DFT results

| Compound | Space group | Method | Computed VBM–CBM gap [eV] |
|---|---|---|---|
| orthorhombic MgZn₂SSe₂ | No. 44 | PBEsol+D3(BJ) | 1.61 |